Calculated properties

Task: estimate the harmonic transition-state theory on r2SCAN+rVV10//rev-vdW-DF2 result for decomposition of adsorbed CCHCHCHCCHC to adsorbed CCHCHCHC and adsorbed CHC on the Ni(111) surface (remark: the same calculation in rev-vdW-DF2 missed its lab check on barriers).
Answer: log10 k_f(200 °C) in s⁻¹ 3.4, log10 k_f(300 °C) in s⁻¹ 5.2, log10 k_f(400 °C) in s⁻¹ 6.5 and log₁₀(k_−1/s⁻¹), reverse step, per site with θ = 1 for each reacting adsorbate, T = 300 °C 3.1

Q: What does B3LYP-D4/C-PCM give for the second transition state in the aqueous cleavage of the Si-Si bond of SiH2(SiH3)-SiH3 (a cluster model of silicon) by F⁻ (1 further explicit water, etchant at 1 mol/L, associative path; at this point: Si-Si breaks)?
A: The Si–Si_LG distance (LG: leaving group) is 3.707 Å and the modulus of the imaginary frequency ω_i is 167 cm^-1.

Task: estimate the r2SCAN on r2SCAN+rVV10 geometries result for reacted hexafluoroacetylacetone (enol) (split into C5HF6O2 (on Hf) and H (on O)) on HfO₂(1̄11) (monoclinic, clean surface) (adsorbate coverage of 0.76 per nm²) (remark: other products may be lower).
Answer: change in vacuum level on adsorption (after minus before) -0.27 eV

Q: What does DFT (r2SCAN) give for a Ga atom (bonded to 4 O; 3.92 Å from the defect) at an O vacancy (charge 0; the missing O was bonded to 1 In, 1 Ga and 1 Zn; nearest metals Zn at 1.6 Å, Ga at 1.8 Å, In at 2.5 Å, Zn at 2.6 Å and In at 3.1 Å) in amorphous InGaZnO4 of low density (5.24 g/cm³) (remark: not checked against measurements; a learned potential made the glass; with the core hole its sign may differ)?
A: The initial-state contribution to the Ga 1s binding energy shift from the average over Ga atoms in the defect-free film is -0.35 eV and the ΔE_B(Ga 1s, initial state) with respect to the same site in the defect-free cell is -0.43 eV.

Q: What does rev-vdW-DF2 give for AlH₃ adsorbed on the Cu(111) surface (remark: this method missed its lab check; some starts fell apart, so it may be short-lived)?
A: The ΔE_ads (negative for stable adsorption) is -1.79 eV and the ΔE_f vs. Al(s) and H₂(g) is -0.40 eV.

Q: What does rev-vdW-DF2 give for BH₂Cl adsorbed on the Ir(111) surface?
A: The ΔZPVE on adsorption is -0.01 eV, the Bader charge on the adsorbate (net) is -0.02 e, the adsorption-induced work function change at a coverage of one adsorbate per 1.03 nm² is -0.19 eV and the highest adsorbate normal-mode frequency (harmonic approximation) is 2498 cm^-1.

Q: What does scalar-relativistic ωB97M-V give for the copper–molybdenum neutral-atom pair in isolation (lowest-energy state found, with respect to the isolated atoms) (remark: not checked against measurements)?
A: The interaction potential at an internuclear distance of 0.3 Å is 7822.6 eV, the interaction potential at an internuclear distance of 0.35 Å is 5257.8 eV, the interaction potential at an internuclear distance of 0.4 Å is 3648.6 eV, the interaction potential at an internuclear distance of 0.45 Å is 2598.2 eV, the interaction potential at an internuclear distance of 0.5 Å is 1906.8 eV and the interaction potential at an internuclear distance of 0.6 Å is 1032.7 eV.

Task: estimate the ωB97M-V/SMD//B3LYP-D4 result for transition state 3 of the Si(OH)₃-NHCH₃ + OH⁻ reaction in water (Si–N scission pathway, cluster model of SiCN) (3 further explicit waters, etchant at 1 mol/L, associative path; at this point: H transfer).
Answer: Wiberg bond order between the central Si and the leaving N 0.35, central Si atomic charge (IAO) 1.83 e and intrinsic atomic orbital (IAO) charge of the departing nitrogen -0.61 e

Task: estimate the harmonic transition-state theory on RPBE//rev-vdW-DF2 result for the reaction SiH2I2* → SiHI2* + H* on Si-terminated IrSi(011) (axes b < a < c) (remark: it probably has a faster way to split; the reactant is unbound in this method, so this means little).
Answer: log10 k_f(200 °C) in s⁻¹ 12.5, log10 k_f(300 °C) in s⁻¹ 12.5 and log10 k_f(400 °C) in s⁻¹ 12.4

Q: What does r2SCAN+rVV10 give for Sc-doped wurtzite GaN with Sc on 25% of cation sites ((0001) film, ε_xx = ε_yy = -2%, single SQS cell (Ga₃₆Sc₁₂N₄₈)) (remark: not checked against measurements)?
A: The thickness coupling coefficient kt² is 2.8 %.

Q: What does HISS give for the H interstitial in monoclinic zirconium(IV) oxide (P2₁/c) (spin-polarized, total moment 1 μB at charge state 0 and 0 μB at charge state -1, not the lowest-energy structure but a metastable one at charge state 0) (remark: one charge is never the lowest (negative U); such values missed their lab check)?
A: The vertical luminescence energy for conduction-band electron capture, initial defect charge 0 is 0.91 eV and the E_abs for electron photoemission to the conduction band from q = -1 (vertical) is 4.75 eV.

Q: What does HSE06+D3(BJ)//r2SCAN+rVV10 give for a 2-atom W cluster on the bare, p(2×2)-reconstructed Si(100) surface with buckled dimers (non-reacted adsorption configuration) (remark: the same calculation in r2SCAN+rVV10 missed its lab check; may include a change of the surface itself; an atom lies within the surface; rests on an intact structure that is metastable against reacting with the surface; the program warned about an electronic state)?
A: The energy of the heaped or upright form less the flat-lying form is 1.40 eV.

Task: estimate the r2SCAN+rVV10 result for Si2H6 adsorbed on amorphous SiO2 with 4.1 OH per nm² (coverage 0.69 per nm², intact) (remark: one small patch, and a learned potential made the glass; the surface is metastable, as it has a lower form; some Bader basins are ill defined).
Answer: Bader charge on the adsorbate (net, positive for electron loss) 0.04 e

Task: estimate the LDA on r2SCAN+rVV10 geometries result for a free-standing (101) film of 6 cation layers cut from rutile (P42/mnm) TiO2 (at -2% biaxial strain, bare) (remark: not checked against measurements; these methods wrongly put other TiO2 phases below rutile).
Answer: energy relative to the bulk rutile (P42/mnm) phase without strain 354.9 meV per cation and energy of the equally strained crystal that it was cut from relative to the bulk rutile (P42/mnm) phase without strain 6.6 meV per cation

Task: estimate the HSE06 on r2SCAN+rVV10 geometries result for planar-constrained hexagonal h-AlN with 16.7% of the cations replaced by B (in-plane lattice fixed to that of wurtzite (0001) at -1% biaxial strain, one Al₄₀B₈N₄₈ special quasirandom structure) (remark: this method missed its lab check).
Answer: calculated band-gap energy (counting any defect levels) 4.47 eV

Task: estimate the RPBE + transition-state theory with a kT/h prefactor result for a threefold-coordinated Si atom with one dangling bond and three Si neighbours, near the interface between Al₂O₃ and Si(001) (0.9 Å into the Si from interface 1, the upper (001) face of Si against Al2O3, total charge 0, reaction: Si-H + HF → Si-F + H2) (remark: one path at one site in one model; the bonds that change differ from those named; not checked against measurements).
Answer: log10 of the ZPE-corrected forward rate constant in s⁻¹ at 125 °C -6.8, log10 of the ZPE-corrected forward rate constant in s⁻¹ at 400 °C 1.5, log10 k_r (s⁻¹, ZPE-corrected, T = 125 °C) -6.8 and log10 k_r (s⁻¹, ZPE-corrected, T = 400 °C) 1.5

Task: estimate the DFT-PBEsol result for polar orthorhombic HfO₂ containing Ce on 12.5% of the cation sites in a planar arrangement, adjacent cation planes normal to the a axis being filled in turn (relaxed lattice, Hf₂₈Ce₄O₆₄ simulation cell).
Answer: average clamped static dielectric constant 25.0, κ along the long axis a (static, fixed strain) 21.9, constant-strain static dielectric constant, b-axis component 27.0 and ε_cc(0) at fixed strain, c being the polar axis 26.0

Task: estimate the CCSD(T)//ωB97X-D3(BJ) result for GeH₃⁻ formation by electron attachment to gas-phase GeH₃I with loss of a neutral iodine atom (remark: not checked against measurements).
Answer: thermochemical threshold at 0 K 1.17 eV

Q: What does PBE0-D3(BJ)//ωB97X-D3(BJ) give for the gas-phase dissociative ionization e⁻ + TaCl5(py) → TaCl5 + pyridine⁺ + 2 e⁻ (py: pyridine) (remark: not checked against measurements)?
A: The thermochemical threshold at 0 K is 10.20 eV.

Q: What does unimolecular rate theory on ωB97M-V//PBE0-D3(BJ) give for gaseous MoO2Br (10 Pa in 100 Pa of N2) (remark: this method missed its lab check on main-group rates)?
A: The log10 of the upper limit to the total single-step unimolecular decomposition rate in s⁻¹ at 100 °C is -38.1, the log10 of the upper limit to the total single-step unimolecular decomposition rate in s⁻¹ at 200 °C is -27.5, the log10 of the upper limit to the total single-step unimolecular decomposition rate in s⁻¹ at 300 °C is -20.6 and the log10 of the upper limit to the total single-step unimolecular decomposition rate in s⁻¹ at 400 °C is -15.8.

Q: What does LAK on r2SCAN geometries give for In2O3 (Ia-3) with H on 4.17% of the O sites (1.9×10²¹ cm⁻³) (periodic array of neutral dopants, at the undoped r2SCAN lattice, no spin-orbit coupling) (remark: not checked against measurements)?
A: The change in energy with doping of the lowest level arising from valence band edge splitting is -0.100 eV, the spectral weight (SW) of the lowest of the levels split from the top of the valence band is 33 %, the ΔE on doping of the 2nd-lowest split VBM level is -0.010 eV and the second-lowest-sublevel spectral weight of the split valence band edge E_v is 58 %.

Task: estimate the RPBE//rev-vdW-DF2 result for the reaction CH3C(CH3)NCH* → CH3C(CH2)NCH* + H* on Si-terminated CoSi2(111) (remark: not checked against measurements).
Answer: reaction energy E_rxn, non-interacting separate adsorbates 0.45 eV

Task: estimate the dielectric-dependent range-separated hybrid r2SCAN result for Mo on an outer site of N in free-standing monolayer MoSi2N4 (remark: such values missed their lab check).
Answer: trap level E_t − E_v (−/0) 2.56 eV, trap depth E_c − E_t (−/0) 0.28 eV and vacuum-aligned ε(0/-1) -3.46 eV

Q: What does RPBE give for the O interstitial in CaF2-type nickel disilicide (minimum-energy geometry along the jump path) (remark: not checked against measurements)?
A: The lowest principal value of the force dipole tensor (positive when it dilates the crystal) is 4.1 eV, the P_2, elastic dipole tensor eigenvalue with P_1 ≤ P_2 ≤ P_3 (positive for expansion) is 9.3 eV and the maximum eigenvalue of the elastic dipole tensor P_ij (positive = expansive) is 20.3 eV.